Ba2Au3Zn4Al (P-4m2), neutral V(Zn) (site 2 of 3), 40-atom host supercell; HSE06; electronic DOS in a window of about ±0.4 eV centered on the Fermi energy: 0.426 states/eV per atom
Y6As3TeS2 (C2/m), neutral Te(As) (site 1 of 2), 36-atom host supercell; r2SCAN+SOC; electronic DOS in a window of about ±0.4 eV centered on the Fermi energy: 0.340 states/eV per atom
A15 Mo3Ge (Pm-3n), Ga substituting for Mo, 1 in 24; PBEsol; electronic DOS in a window of about ±0.4 eV centered on the Fermi energy: 0.519 states/eV per atom
Ti4CoAg (P4/mmm); PBEsol; electronic DOS in a window of about ±0.4 eV centered on the Fermi energy: 0.761 states/eV per atom; electron spin polarization in an energy window around E_F: 0.84 %; highest spin magnetic moment among all atomic sites: 0.460 Bohr magnetons